First-principles data

formula, space group, case, theory, result
(110)-oriented orthorhombic barium cuprate surface, Cmcm, "Ba-terminated, with O beneath", r2SCAN, local moment on the copper atoms nearest the surface 0.56 μ_B
(10-11)-oriented rhombohedral PdHfF6 surface, R-3, "terminated by half a layer of Pd, with F beneath", r2SCAN, local moment on the palladium atoms nearest the surface 0.00 μ_B
(100)-oriented monoclinic NaLaNiWO6 surface, P21/m, "terminated by 2 O, with O and LaNiW beneath", r2SCAN+U, local moment on the nickel atoms nearest the surface 1.59 μ_B
LiCa3OsO6, R-3c, "(10-11) surface, ending in half a plane of LiCa over O", r2SCAN, local moment on the osmium atoms nearest the surface 1.12 μ_B
(101)-oriented tetragonal PdPt2 surface, I4/mmm, "terminated by half a layer of Pd, with Pt beneath", r2SCAN, local moment on the palladium atoms nearest the surface 0.00 μ_B; local moment on the platinum atoms nearest the surface 0.00 μ_B
(10-11)-oriented hexagonal MnBe2 surface, P63/mmc, "terminated by half a layer of Be, with 2 Be beneath", r2SCAN, local moment on the manganese atoms nearest the surface 3.81 μ_B
(101)-oriented tetragonal BaMn2P2 surface, I4/mmm, "terminated by half a layer of Ba, with Mn beneath", r2SCAN, local moment on the manganese atoms nearest the surface 3.81 μ_B
(10-11)-oriented rhombohedral lanthanum chromite surface, -, "terminated by half a layer of LaO, with O beneath", r2SCAN+U, local moment on the chromium atoms nearest the surface 2.21 μ_B
Cs2IrCl6, Fm-3m, "(111) surface, ending in Cs over 3 Cl", r2SCAN+rVV10, local moment on the iridium atoms nearest the surface 0.57 μ_B
(201)-oriented orthorhombic Ca2VO4 surface, Pbam, "Ca-terminated, with O beneath", r2SCAN+U, local moment on the vanadium atoms nearest the surface 0.75 μ_B
(010)-oriented orthorhombic NiC6N2H4Br2 surface, Pmc21, "terminated by H (out of HBr), with C (out of 3 C), H, H, 2 C (out of 3 C), Br (out of HBr) and CN beneath", r2SCAN+rVV10, local moment on the nickel atoms nearest the surface 1.52 μ_B
(111)-oriented B2 TiCo surface, Pm-3m, "terminated by half a layer of Co, with Ti beneath", r2SCAN, local moment on the cobalt atoms nearest the surface 0.32 μ_B
ZrMnP, Pnma, "(001) surface, ending in Mn over P", r2SCAN, local moment on the manganese atoms nearest the surface 4.03 μ_B
(11-2)-oriented monoclinic CaCr(PO4)2 surface, C2/m, "O-terminated, with O beneath", r2SCAN, local moment on the chromium atoms nearest the surface 1.65 μ_B
wilhelmkleinite (ZnFe2(AsO4)2(OH)2), -, "(001) face, O-terminated, with half a layer of Fe2O2 and AsO beneath", r2SCAN+U, local moment on the iron atoms nearest the surface 3.79 μ_B
(001)-oriented orthorhombic RbGd2CuS4 surface, Cmcm, "terminated by half a layer of RbCuS, with S beneath", r2SCAN, local moment on the gadolinium atoms nearest the surface 6.95 μ_B